Simulation summary

Q: What does DFT-PBE give for a substitutional hafnium impurity at the sodium site in NaPd3O4 in Pm-3n (1/4 substitution)?
A: The mean density of states in a window of roughly ±0.4 eV centred on EF is 0.248 states/eV per atom.

Q: What does revTPSS give for a substitutional nickel impurity at the aluminum site (next to 6 Al and 6 Mg) in MgAl2 in Cmcm (1/24 substitution)?
A: The mean density of states in a window of roughly ±0.4 eV centred on EF is 0.419 states/eV per atom.

Q: What does DFT (LDA) give for a substitutional arsenic impurity at the germanium site (7-fold site) in Pt5NiGe3Si in Amm2 (1/9 substitution)?
A: The mean density of states in a window of roughly ±0.4 eV centred on EF is 0.401 states/eV per atom.

Q: What does DFT (LDA) give for TaMoN2 in P-6?
A: The mean density of states in a window of roughly ±0.4 eV centred on EF is 0.490 states/eV per atom.